DFT results

When ordered NiGa₀.₂₅Al₀.₇₅ (P4/mmm, no. 123) is calculated with PET-OMat-S (machine-learned potential) (remark: without LO-TO splitting), the top zone-centre optical mode is 350 cm^-1.